Y9Sc2Ga3S21 (R3), temperature: 300
functional: r²SCAN
phonon thermal conductivity along the c axis at 300 K from r2SCAN Boltzmann transport calculations: 1.87 W/m·K

CaTi2SnO6 (Pmc2_1), temperature: 300
functional: r²SCAN
phonon thermal conductivity along the c axis at 300 K from r2SCAN Boltzmann transport calculations: 2.38 W/m·K

MgZn4Se5 (P3m1)
functional: r²SCAN
phonon thermal conductivity along the c axis at 300 K from r2SCAN Boltzmann transport calculations: 9.01 W/m·K

In2SiTe (I-42d), temperature: 300
functional: r²SCAN+rVV10
phonon thermal conductivity along the c axis at 300 K from r2SCAN Boltzmann transport calculations: 5.39 W/m·K

Zr3SnO8 (P2), temperature: 300
functional: r²SCAN
phonon thermal conductivity along the c axis at 300 K from r2SCAN Boltzmann transport calculations: 8.22 W/m·K

La3BiO6 (I2_13), temperature: 300
functional: r²SCAN
phonon thermal conductivity along the c axis at 300 K from r2SCAN Boltzmann transport calculations: 1.71 W/m·K

TiSn8GeO20 (Cmm2), temperature: 300
functional: r²SCAN
phonon thermal conductivity along the c axis at 300 K from r2SCAN Boltzmann transport calculations: 20.74 W/m·K

ZnAlAsSe (R3m)
functional: r²SCAN
phonon thermal conductivity along the c axis at 300 K from r2SCAN Boltzmann transport calculations: 16.26 W/m·K

BeAl2S4 (I-4), temperature: 300
functional: r²SCAN
phonon thermal conductivity along the c axis at 300 K from r2SCAN Boltzmann transport calculations: 26.67 W/m·K

InGeS3 (R-3), temperature: 300
functional: r²SCAN+rVV10
phonon thermal conductivity along the c axis at 300 K from r2SCAN Boltzmann transport calculations: 1.81 W/m·K

SbAsSe3 (P2_1/c), temperature: 300
functional: r²SCAN+rVV10
phonon thermal conductivity along the c axis at 300 K from r2SCAN Boltzmann transport calculations: 2.61 W/m·K

chalcopyrite ZnSiP2 (I-42d), temperature: 300
functional: r²SCAN
phonon thermal conductivity along the c axis at 300 K from r2SCAN Boltzmann transport calculations: 27.91 W/m·K

Zn3Al2S6 (C2), temperature: 300
functional: r²SCAN
phonon thermal conductivity along the c axis at 300 K from r2SCAN Boltzmann transport calculations: 11.42 W/m·K

zinc telluride (F-43m), temperature: 300
functional: r²SCAN+rVV10
phonon thermal conductivity along the c axis at 300 K from r2SCAN Boltzmann transport calculations: 20.56 W/m·K
experiment: thermal conductivity = 0.18 W/(cm K) (cubic, 300 K)

MgCdSe2 (Pna2_1), temperature: 300
functional: r²SCAN+rVV10
phonon thermal conductivity along the c axis at 300 K from r2SCAN Boltzmann transport calculations: 4.79 W/m·K

AgMg2InS4 (Pmn2_1), temperature: 300
functional: r²SCAN+rVV10
phonon thermal conductivity along the c axis at 300 K from r2SCAN Boltzmann transport calculations: 2.22 W/m·K

CdInPSe (R3m), temperature: 300, grain: 50
functional: r²SCAN
phonon thermal conductivity along the c axis at 300 K from r2SCAN Boltzmann transport calculations: 9.89 W/m·K

scandium(III) sulfide (Fddd), temperature: 300
functional: r²SCAN
phonon thermal conductivity along the c axis at 300 K from r2SCAN Boltzmann transport calculations: 5.14 W/m·K

Hf3SnO8 (P1), temperature: 300
functional: r²SCAN
phonon thermal conductivity along the c axis at 300 K from r2SCAN Boltzmann transport calculations: 7.26 W/m·K

Y2ZrO5 (P21/c), temperature: 300
functional: r²SCAN
phonon thermal conductivity along the c axis at 300 K from r2SCAN Boltzmann transport calculations: 1.56 W/m·K

MgCd2Se3 (Cmc2_1), temperature: 300
functional: r²SCAN+rVV10
phonon thermal conductivity along the c axis at 300 K from r2SCAN Boltzmann transport calculations: 4.16 W/m·K

chalcopyrite CuInS2 (I-42d), temperature: 300
functional: r²SCAN+rVV10
phonon thermal conductivity along the c axis at 300 K from r2SCAN Boltzmann transport calculations: 10.58 W/m·K
experiment: thermal conductivity = 0.037 W/(cm K), or 3.7 W/(m K) (chalcopyrite)

Na2Mg2O3 (P2_1/c), temperature: 300
functional: r²SCAN
phonon thermal conductivity along the c axis at 300 K from r2SCAN Boltzmann transport calculations: 2.27 W/m·K

Cu2ZnSiTe2S2 (P1), temperature: 300
functional: r²SCAN
phonon thermal conductivity along the c axis at 300 K from r2SCAN Boltzmann transport calculations: 5.86 W/m·K